Calculated properties

Compound & System & Functional & Remark & Base-10 logarithm of the zero-point-corrected forward rate in s⁻¹ at 125 °C & Base-10 logarithm of the zero-point-corrected forward rate in s⁻¹ at 400 °C \\
\hline
near-interface Ga dangling bond with three N back-bonds at SiO2 on both polar faces of GaN & 0.7 Å into the GaN from interface 1, the Ga face, (0001), of GaN against SiO2, total charge 0, reaction: Ga• + H2O → Ga-OH + H & HISS + transition-state theory with a kT/h prefactor & one path at one site in one model; the dangling bond's spin starts on another atom; the released atom ends up bonded, not free; more than one step, with one saddle converged; not checked against measurements & -10.4 & -0.7 \\